First-principles data

Ni3Ga7 in Im-3m, No. 229, (110) facet, alternative termination, non-spin-polarized
functional: r²SCAN+rVV10
surface energy: 1.54 J/m²

Zr3SnB in Pm-3m, No. 221, (210) facet
functional: r²SCAN+rVV10
surface energy: 2.07 J/m²

barium aluminum tantalate in Fm-3m, No. 225, (210) facet
functional: r2SCAN
surface energy: 1.35 J/m²

BaY2In3 in P4/mmm, No. 123, (001) facet
functional: PBE
surface energy: 0.58 J/m²

FeTiTe in F-43m, (331) surface, no spin
functional: r²SCAN+rVV10
remark: may be polar
surface energy: 2.03 J/m²

Rh2TiAl in Fm-3m, (111) surface
functional: r2SCAN
surface energy: 2.16 J/m²

LaRh in Cmcm, (010) surface
functional: r²SCAN+rVV10
surface energy: 0.89 J/m²

Nb3P4S3 in Im-3m, No. 229, (211) facet, another termination
functional: r2SCAN
surface energy: 0.76 J/m²

orthorhombic perovskite potassium niobate, (100) facet
functional: r²SCAN+rVV10
surface energy: 1.11 J/m²

PdTl2 in I4/mcm, No. 140, (211) facet
functional: r²SCAN+rVV10
surface energy: 0.75 J/m²

KPt2Si in P-3m1, No. 164, (01-13) facet
functional: r2SCAN
surface energy: 0.68 J/m²

TiW4As4 in I4/m, No. 87, (100) facet
functional: r2SCAN
surface energy: 1.54 J/m²

Ba3TiTe5 in Imm2, No. 44, (011) facet
functional: r²SCAN+rVV10
surface energy: 0.47 J/m²

BaCu in Pnma, (001) surface
functional: r2SCAN
remark: perhaps lowered by a distortion
surface energy: 0.50 J/m²

LiBiOCl2 in P4/nmm, No. 129, (001) facet
functional: r²SCAN+rVV10
surface energy: 0.15 J/m²

KNi5TlS2 in P4/mmm, (001) surface, no spin
functional: PBE
surface energy: 0.30 J/m²

Ir3Ga in I4/mmm, No. 139, (112) facet
functional: r2SCAN
surface energy: 1.90 J/m²

Au2ZrCl6 in I4/m, No. 87, (001) facet
functional: r²SCAN+rVV10
surface energy: 0.11 J/m²

BaTh3Au2Ge4 in R-3m, No. 166, (10-17) facet
functional: r2SCAN
surface energy: 1.04 J/m²

TmNiGe3 in Cmmm, No. 65, (110) facet, NSP calculation
functional: r2SCAN
surface energy: 1.17 J/m²

Th2Pd in I4/mcm, No. 140, (001) facet
functional: PBE
surface energy: 1.22 J/m²

NaNiGe in P4/nmm, (001) surface, no spin
functional: r²SCAN+rVV10
surface energy: 0.34 J/m²

L21 Ni2TaAl, (311) facet, NSP calculation
functional: r2SCAN
surface energy: 2.63 J/m²

ReOsIr2 in Pmma, No. 51, (100) facet
functional: r2SCAN
surface energy: 2.86 J/m²